Calculated properties

formula & symmetry & system & functional & remark & result \\
\hline
Cs$_{2}$SrCl$_{4}$ & I4/mmm & on the lattice of Cs2CaCl4 & GGA-PBEsol & without LO-TO splitting & top zone-centre optical mode 336 cm^-1 \\
Co$_{2}$ZnSn & Fm-3m & - & PBEsol+SOC & - & net spin moment 0.10 μB/atom \\
TaTiMo$_{10}$ & C2/m & - & GGA-PBEsol & - & E$_{form}$ -0.11 eV per atom \\
CdZnSeTe & R3m & +1.6% biaxial strain in the (10-10) plane & GLLB-SC & - & computed E$_{g}$^dir 1.159 eV \\
Ca2AuGa & Fm-3m & - & WC & - & C44 38.37 GPa; VRH Poisson's ratio 0.294; polycrystalline longitudinal elastic wave velocity v$_{l}$ 3.616 km s⁻¹; aggregate shear-wave velocity V$_{S}$ 1.953 km s⁻¹; θ$_{D}$ from elastic constants 227.3 K \\
BaCu2O2 & I41/amd & +4.5% shear strain between [001] and [100] & r²SCAN & - & ε$_{s}$ 14.7 \\
CaLaRhPd & C2 & - & PET-OMat-S (machine-learned potential) & - & volume 23.9 Å³ per atom \\
NbPtCu$_{4}$ & F-43m & - & r2SCAN-L & - & electronic density of states near the Fermi level (within about 0.2 eV) 0.606 states/eV per atom \\
W$_{3}$TaSi$_{8}$ & P4/mmm & - & GGA-PBEsol & - & C33 528.4 GPa; C44 210.2 GPa; VRH Poisson's ratio 0.175; polycrystalline longitudinal elastic wave velocity v$_{l}$ 6.932 km s⁻¹; aggregate shear-wave velocity V$_{S}$ 4.351 km s⁻¹; θ$_{D}$ from elastic constants 597.5 K \\
triclinic GaPS2TeSe & No. 1 & - & r²SCAN & - & frequency of the lowest Γ-point optical mode (negative values denote imaginary frequencies) 59.80 cm^-1; orientationally averaged electronic relative permittivity ε$_{r}$,∞ 6.438; isotropically averaged refractive index n(λ → ∞) 2.537 \\
wurtzite MgTe & P63mc & -1.5% biaxial strain in the (0001) plane & PET-OMAD-S+D3(BJ) (machine-learned potential) & without LO-TO splitting & top zone-centre optical mode 282 cm^-1 \\
In$_{2}$Al$_{2}$SbAs$_{3}$ & P-4m2 & - & vdW-DF3-opt2 & - & volume 27.3 Å³ per atom \\